{"compound": "BeHg3Te4", "space_group": "P-43m", "system": "(110) slab, against: water", "method": "r2SCAN+rVV10", "ionization potential (semilocal DFT) [eV]": 5.15, "electron affinity at the semilocal level [eV]": 4.48}
{"compound": "Co(SCN)2", "space_group": "C2/m", "method": "r2SCAN+U+rVV10", "magnetic moment per atom [μB/atom]": 0.00}